RuCoSi2 (P2_1, No. 4) by LDA → density of states within about 0.2 eV of the Fermi energy 0.794 states/eV per atom, largest atomic spin magnetic moment 0.000 Bohr magnetons
TaMo (Cmmm, No. 65) by PBE → density of states within about 0.2 eV of the Fermi energy 0.733 states/eV per atom, mean Fermi velocity ⟨v_F⟩ 6.397 10⁵ m/s